DFT results

Compound & Space group & Method & Result \\
\hline
potassium enneahydridorhenate & P$\bar{6}$2m, hexagonal & DFT-r2SCAN & rms atomic displacement of potassium per Cartesian direction at 0 K 0.068 Å; rms atomic displacement of rhenium per Cartesian direction at 0 K 0.040 Å; rms atomic displacement of hydrogen per Cartesian direction at 0 K 0.150 Å \\
FeSc2VO6 & P1 & r2SCAN+U & rms atomic displacement of iron per Cartesian direction at 0 K 0.042 Å; rms atomic displacement of scandium per Cartesian direction at 0 K 0.042 Å; rms atomic displacement of vanadium per Cartesian direction at 0 K 0.038 Å; rms atomic displacement of oxygen per Cartesian direction at 0 K 0.054 Å \\
Nb3VS6 & P6322 & DFT-r2SCAN & rms atomic displacement of niobium per Cartesian direction at 0 K 0.032 Å; rms atomic displacement of vanadium per Cartesian direction at 0 K 0.040 Å; rms atomic displacement of sulfur per Cartesian direction at 0 K 0.044 Å \\
Ca$_2$ZrTiO$_6$ & P2$_1$/c, monoclinic & DFT-r2SCAN & rms atomic displacement of calcium per Cartesian direction at 0 K 0.049 Å; rms atomic displacement of zirconium per Cartesian direction at 0 K 0.033 Å; rms atomic displacement of titanium per Cartesian direction at 0 K 0.039 Å; rms atomic displacement of oxygen per Cartesian direction at 0 K 0.057 Å \\